Computed values

compound & system & method & remark & net Mo growth per cycle at 400 °C [atoms/nm²] & net Si growth per cycle at 400 °C [atoms/nm²] \\
\hline
thermal ALD of MoSi2 on Mo/Si-terminated tetragonal MoSi2(110) from Mo(PF3)6, then SiH4, then H2 & doses: 10 Pa for 2 s then 100 Pa for 10 s then 100 Pa for 10 s, with 5 s purges & a mean-field microkinetic model on optB88-vdW//rev-vdW-DF2 (worse than guessing on published processes) & this model missed its lab check; no growth of MoSi2; that may be false, as this functional puts deposition too far uphill & 0.00 & 0.00 \\